{"formula": "ScIr₂Si₂", "sg": "P4/nmm", "xc": "r2SCAN", "shear modulus [GPa]": 57, "Young's modulus (Y) [GPa]": 156}